Calculated properties

Task: estimate the r2SCAN result for Ag2 Lu1 Zn1 (space group Fm3̄m, no. 225).
Answer: magnetization M 0.00 Bohr magnetons per atom

Q: What does r²SCAN+rVV10 give for Br2 P1 S2 Sc3 (space group Immm, no. 71)?
A: The magnetization M is 0.00 Bohr magnetons per atom.

Task: estimate the r2SCAN result for Cs2 H4 Mg1 (space group I4/mmm, no. 139).
Answer: magnetization M 0.00 Bohr magnetons per atom

Q: What does PBE give for La2Rh5B4 (space group Fmmm)?
A: The magnetization M is 0.00 Bohr magnetons per atom.

Task: estimate the r2SCAN result for Ca3 Fe1 O16 S4 (space group Pmm2, no. 25) (remark: the magnetic order is undecided).
Answer: magnetization M 0.17 Bohr magnetons per atom

Task: estimate the r²SCAN+U+rVV10 result for α-chromium tetrafluoride.
Answer: magnetization M 0.00 Bohr magnetons per atom

Task: estimate the r2SCAN result for ordered Cs₀.₅K₀.₅AuS₂ (space group P4/mnc, no. 128).
Answer: magnetization M 0.00 Bohr magnetons per atom

Q: What does r²SCAN+rVV10 give for Na4CuO4 (space group I4/m) (remark: the magnetic order is undecided)?
A: The magnetization M is 0.11 Bohr magnetons per atom.

Task: estimate the r2SCAN result for Os2 Zr1 (space group P6₃/mmc, no. 194).
Answer: magnetization M 0.00 Bohr magnetons per atom

Task: estimate the r²SCAN+U result for NiMn2F6 (space group P-31m).
Answer: magnetization M 0.89 Bohr magnetons per atom

Task: estimate the PBE0 result for LiBC2O6 (space group C2).
Answer: magnetization M 0.00 Bohr magnetons per atom

Task: estimate the r²SCAN+rVV10 result for Ag2 Ge1 S4 Sr1 (space group I4̄2m, no. 121).
Answer: magnetization M 0.00 Bohr magnetons per atom